Simulation summary

1. wurtzite MgSe, iridium at the magnesium position (Ir_{Mg}), 4.17% Ir: r²SCAN theoretical widest gap near the Fermi level 1.433 eV, theoretical gap between filled and empty levels 1.433 eV [experiment: undoped MgSe (zinc blende, F-43m): band gap 4.05 eV (300 K)]
2. TaAl6 [I4/mmm]: r2SCAN+SOC density of states within about 0.2 eV of the Fermi level 0.339 states/eV per atom
3. 4Hb-S2Ta [P63/mmc], aluminum at the tantalum position (Al_{Ta}) (site 1 of 2), 1 in 12: r2SCAN+SOC (remark: doubtful: it includes the strain energy of another functional's geometry) substitution energy 0.7 eV
4. AlC3Nb4 MAX phase, silicon at the carbon position (Si_{C}) (site 1 of 2), 4.17% Si: LDA density of states within about 0.4 eV of the Fermi level 0.315 states/eV per atom
5. Al2O7Si2 [P21/c]: SevenNet-l3i5 (machine-learned potential) bulk modulus 131 GPa
6. Ag4IrPt11 [Amm2], close pair: HSE (remark: doubtful: it includes the strain energy of another functional's geometry) interaction energy of the pair (negative for attraction) -0.067 eV
7. AgCsS3Te (001) surface [P21/c], 4.1 Å film: r²SCAN electron affinity 3.6 eV
8. Cu2O3Sr [Pmmn]: GGA-PBEsol reflectance at 589 nm 20.26 %, refractive index at 589 nm 1.500, extinction coefficient at 589 nm 1.129, refractive index at 193 nm 1.475, extinction coefficient at 193 nm 0.923
9. CdHgSeTe [P3m1], Cl substituting for Se (site 1 of 3), 1 in 9: GGA-PBEsol substitution energy -0.1 eV
10. zinc-blende InN, silver at the indium position (Ag_{In}), 1 in 16: r²SCAN lattice constant a 5.002 Å, mean distance from the doped site to its 4 nearest neighbours 2.235 Å, change in volume per atom 0.185 %
11. Ni3Rb2S4 (110) surface [Fmmm], 5.0 Å film: HISS (remark: doubtful: it includes the strain energy of another functional's geometry) surface energy 0.8 J/m²
12. ClHg8I3N4 [P-3m1]: HSE volume 28 Å³ per atom
13. Ti4Co3Pd [R-3m], (11-20) surface, 6.3 Å film: r²SCAN (remark: doubtful) net moment 0.1 μB per atom
14. thortveitite (O7Sc2Si2), arsenic at the silicon position (As_{Si}), 1 in 8: GGA-PBEsol substitution energy 6.8 eV
15. Bi3InSb2Te9 [Cm], sheet, 1 layer: LDA (remark: doubtful) mean electron mass 0.65 electron masses
16. C6GeSi6Sn [Cm], neutral carbon monovacancy (V_{C}) (site 4 of 6), 28-atom cell: r²SCAN mean outward shift of the defect site's first shell of neighbours -0.059 Å, largest shift of a host atom 0.303 Å